With rev-vdW-DF2//r2SCAN+rVV10, we obtain for the reaction 1/2 H2(g) → H(surface) on originally adsorbate-free β-Si<sub>3</sub>N<sub>4</sub>(10-10) following uptake of 3.0 H atoms nm⁻² (1.32 nm² surface cell) (remark: not checked against measurements; a rebuilt layer, which a real surface needn't reach) a mean reaction energy (from zero up to this coverage) of -1.56 eV and a mean reaction energy (from 1.5 per nm² up to this coverage) of -1.61 eV.